Relaxed structures from a DFT study of these cases, among others:
- the reaction H(surface) + HBr(g) → Br(surface) + H2(g) on diamond(100)-(2×1), with one H on each dimer atom, after replacing 1.0 H per nm² by Br
- the reaction H(surface) + 1/2 Br2(g) → Br(surface) + 1/2 H2(g) on diamond(100)-(2×1), with one H on each dimer atom, after replacing 1.0 H per nm² by Br
- the removal of one surface atom as CBr(g) on diamond(100)-(2×1), with one H on each dimer atom, after replacing 1.0 H per nm² by Br
- the removal of one surface atom as CH(g) on diamond(100)-(2×1), with one H on each dimer atom
- the reaction H(surface) + HBr(g) → Br(surface) + H2(g) on diamond(100)-(2×1), with one H on each dimer atom, after replacing 4.0 H per nm² by Br
- the reaction H(surface) + 1/2 Br2(g) → Br(surface) + 1/2 H2(g) on diamond(100)-(2×1), with one H on each dimer atom, after replacing 4.0 H per nm² by Br
- the removal of one surface atom as CBr(g) on diamond(100)-(2×1), with one H on each dimer atom, after replacing 4.0 H per nm² by Br
- the removal of one surface atom as CBr2(g) on diamond(100)-(2×1), with one H on each dimer atom, after replacing 4.0 H per nm² by Br

They can include metastable forms and reference structures, such as a clean host or a free molecule. Learned potentials proposed many of the starting structures, and made any amorphous part.

The surface at one coverage (Br16C128H16), relaxed in r2SCAN+rVV10 with the first 64 atoms held:
160
Lattice="10.0616 0 0 0 10.0616 0 0 0 28" pbc="T T F"
H 0 0.053 2.001
H 2.515 0.054 2
H 5.031 0.055 2
H 7.546 0.054 2
H 0 2.539 2.028
H 2.516 2.54 2.028
H 5.031 2.541 2.029
H 7.546 2.54 2.028
H 0 5.085 2
H 2.516 5.085 2
H 5.031 5.085 2.001
H 7.546 5.085 2
H 0 7.57 2.028
H 2.517 7.57 2.029
H 5.031 7.57 2.028
H 7.544 7.57 2.029
C 0 0.473 3.012
C 2.515 0.473 3.011
C 5.031 0.474 3.012
C 7.546 0.473 3.011
C 0 2.096 3.029
C 2.515 2.097 3.029
C 5.031 2.097 3.03
C 7.546 2.097 3.029
C 0 5.504 3.012
C 2.515 5.504 3.012
C 5.031 5.504 3.012
C 7.546 5.504 3.012
C 0 7.127 3.03
C 2.516 7.127 3.03
C 5.031 7.127 3.029
C 7.546 7.127 3.03
C 1.258 0.11 3.818
C 3.773 0.11 3.818
C 6.288 0.11 3.818
C 8.804 0.11 3.818
C 1.258 2.446 3.843
C 3.773 2.446 3.844
C 6.289 2.446 3.844
C 8.804 2.446 3.843
C 1.258 5.141 3.818
C 3.773 5.141 3.819
C 6.288 5.141 3.819
C 8.804 5.141 3.818
C 1.258 7.477 3.843
C 3.774 7.477 3.843
C 6.288 7.477 3.843
C 8.804 7.477 3.843
C 1.258 3.808 4.638
C 3.773 3.808 4.638
C 6.289 3.808 4.638
C 8.804 3.808 4.638
C 1.258 8.839 4.638
C 3.773 8.839 4.638
C 6.288 8.839 4.638
C 8.804 8.839 4.638
C 1.258 1.258 4.823
C 3.773 1.258 4.823
C 6.288 1.258 4.823
C 8.804 1.258 4.823
C 1.258 6.289 4.823
C 3.773 6.289 4.824
C 6.288 6.289 4.824
C 8.804 6.289 4.823
C 0.007 3.802 5.493
C 2.509 3.802 5.493
C 5.037 3.802 5.493
C 7.54 3.802 5.493
C 2.522 8.833 5.493
C 5.024 8.833 5.493
C 7.553 8.833 5.493
C 10.055 8.833 5.493
C 2.526 1.264 5.738
C 5.02 1.264 5.738
C 7.557 1.264 5.738
C 10.051 1.264 5.738
C 0.011 6.295 5.738
C 2.505 6.295 5.738
C 5.042 6.294 5.738
C 7.535 6.295 5.738
C 2.522 2.615 6.506
C 5.024 2.615 6.506
C 7.553 2.615 6.506
C 10.055 2.615 6.506
C 0.01 4.954 6.53
C 2.505 4.954 6.53
C 5.041 4.954 6.531
C 7.536 4.954 6.53
C 0.006 7.646 6.506
C 2.509 7.646 6.506
C 5.037 7.646 6.506
C 7.54 7.646 6.506
C 2.526 9.985 6.53
C 5.021 9.985 6.53
C 7.556 9.985 6.53
C 10.052 9.985 6.53
C 1.258 2.923 7.258
C 6.289 2.923 7.258
C 3.773 3.037 7.294
C 8.804 3.037 7.294
C 3.773 4.564 7.276
C 8.804 4.564 7.276
C 3.773 7.954 7.258
C 8.804 7.954 7.258
C 1.258 8.068 7.294
C 6.288 8.068 7.294
C 1.258 9.595 7.275
C 6.288 9.595 7.275
C 1.258 4.57 7.355
C 6.289 4.57 7.356
C 3.773 9.601 7.355
C 8.804 9.601 7.355
C 3.773 4.356 8.729
C 8.804 4.356 8.729
C 1.258 9.386 8.729
C 6.288 9.386 8.729
C 1.258 4.752 8.825
C 6.288 4.752 8.825
C 3.773 9.783 8.824
C 8.804 9.783 8.824
Br 1.257 2.007 8.946
Br 6.288 2.007 8.946
Br 3.773 7.038 8.946
Br 8.804 7.038 8.945
C 0.025 4.524 9.479
C 2.49 4.524 9.479
C 5.056 4.524 9.479
C 7.521 4.524 9.479
C 2.54 9.555 9.479
C 5.006 9.555 9.479
C 7.571 9.554 9.479
C 10.037 9.555 9.479
C 0.03 4.293 10.863
C 2.485 4.293 10.863
C 5.061 4.293 10.863
C 7.516 4.293 10.863
C 2.546 9.324 10.863
C 5.001 9.324 10.863
C 7.576 9.324 10.863
C 10.031 9.324 10.863
C 1.258 4.145 11.528
C 6.288 4.145 11.528
C 3.773 9.176 11.528
C 8.804 9.176 11.528
C 3.773 4.057 11.572
C 8.804 4.057 11.572
C 1.258 9.088 11.571
C 6.289 9.088 11.571
Br 3.773 2.096 11.845
Br 8.804 2.096 11.845
Br 1.258 7.126 11.845
Br 6.288 7.126 11.845
Br 1.258 0.247 13.141
Br 6.288 0.247 13.141
Br 3.773 5.278 13.141
Br 8.804 5.278 13.141
Br 1.258 3.517 13.315
Br 6.288 3.517 13.315
Br 3.773 8.548 13.315
Br 8.804 8.548 13.315
